{"formula": "Si: the Si(001) surface with 2 Sn and 1 H added, structure d54dd6", "xc": "PBEsol", "energy change from the start [eV]": -0.66}
{"formula": "HfO2: the (−111) surface of monoclinic HfO2 with 3 O and 2 H added, structure 8cf37c", "xc": "PBEsol", "energy change from the start [eV]": -1.40}
{"formula": "InAs: the InAs(110) surface with 1 O and 1 Si added, structure 1bb8fd", "xc": "DFT-r2SCAN", "energy change from the start [eV]": -1.00}